Computed values

When Hf2CoGe (P21/m) is calculated with DFT-PBEsol, the density of states within about 0.2 eV of the Fermi level is 0.909 states/eV per atom.
When the rubidium scandium bismuth sulfide Rb2Sc2Bi2S (I4/mmm) (lattice parameters set to Cs2Sc2Bi2S values) is calculated with DFT (r2SCAN), the density of states within about 0.2 eV of the Fermi level is 0.199 states/eV per atom.
We ran DFT-PBEsol on anti-ThCr2Si2-type BiLa2O2 and found that its density of states within about 0.2 eV of the Fermi level is 0.157 states/eV per atom.
When Cu2EuBaSe2F2 (P4mm) (+2% isotropic strain within the (001) plane) is calculated with DFT-PBEsol, the density of states within about 0.2 eV of the Fermi level is 1.027 states/eV per atom, the spin polarisation near the Fermi level is 98.93 %, the largest spin moment on one atom is 6.627 μB, the energy relative to the unstrained cell is 3.671 meV/atom and the mean in-plane stress, positive in tension is 1.687 GPa.
When the Sc-Pd-Ag compound Sc2Pd3Ag (P4mm) (+2% isotropic strain within the (001) plane) is calculated with hybrid DFT (HSE06), the density of states within about 0.2 eV of the Fermi level is 0.382 states/eV per atom.
We ran optB88-vdW on AuGe4 (Ccce) (remark: doubtful: the k-mesh, or the interpolation on it, may be too coarse) and found that its density of states within about 0.2 eV of the Fermi level is 0.437 states/eV per atom.
When PbHgCu2Se2Te2 (C2) is calculated with DFT-PBEsol, the density of states within about 0.2 eV of the Fermi level is 0.267 states/eV per atom.
Measurements on unstrained AlFe3 (D03, Fm-3m) find an ordered moment of 2.14 μB (for Fe, the other Fe site, not Fe1). We ran PBEsol+SOC on D03-ordered AlFe3 (under biaxial strain of +2% in the (111) plane, other dimensions fixed) and found that its density of states within about 0.2 eV of the Fermi level is 0.904 states/eV per atom, its largest spin moment on one atom is 2.363 μB and its largest orbital moment on one atom, in size is 0.066 μB.
We ran DFT (r2SCAN) on the Au-Pt compound Au4Pt3 (Imm2) (lattice parameters set to Ru4Pt3 values) and found that its density of states within about 0.2 eV of the Fermi level is 0.596 states/eV per atom.
When the Mg-Co compound MgCo2 (Fd-3m) is calculated with DFT (r2SCAN), the density of states within about 0.2 eV of the Fermi level is 0.772 states/eV per atom, the spin polarisation near the Fermi level is -62.50 %, the shear modulus (Hill average) is 60.68 GPa, the Young's modulus (Hill average) is 157.2 GPa, the elastic constant C11 is 190.6 GPa and the elastic constant C12 is 96.25 GPa.
We ran DFT (LDA) on Sn2In2Te5 (P-3m1) and found that its density of states within about 0.2 eV of the Fermi level is 0.273 states/eV per atom.
In the lab, Pb (Fm-3m) shows a shear modulus of 5.5 GPa (typical value) and a Young's modulus of 15.7 GPa (polycrystal, rolled). We ran DFT (r2SCAN) on Pb (I4/mmm) and found that its density of states within about 0.2 eV of the Fermi level is 0.521 states/eV per atom, its mean Fermi velocity is 14.46 10⁵ m/s, its shear modulus (Hill average) is 7.18 GPa, its Young's modulus (Hill average) is 20.42 GPa, its elastic constant C11 is 43.53 GPa and its elastic constant C12 is 42.24 GPa.
When the Ti-Ir-Bi compound Ti6IrBi (Pm-3) (pressurized to 3 GPa) is calculated with vdW-DF-cx, the density of states within about 0.2 eV of the Fermi level is 1.117 states/eV per atom.
We ran DFT (r2SCAN) on the Pt-Al compound Pt3Al5 (Cmmm) (lattice parameters set to Pt3Cu5 values) and found that its density of states within about 0.2 eV of the Fermi level is 0.210 states/eV per atom.
When the palladium copper boride Pd6Cu2B (Fm-3m) is calculated with DFT-PBEsol, the density of states within about 0.2 eV of the Fermi level is 0.656 states/eV per atom.
We ran DFT (r2SCAN) on the strontium manganese silver phosphide SrMnAgP (P4/nmm) and found that its density of states within about 0.2 eV of the Fermi level is 0.466 states/eV per atom, its spin polarisation near the Fermi level is -34.56 % and its largest spin moment on one atom is 2.294 μB.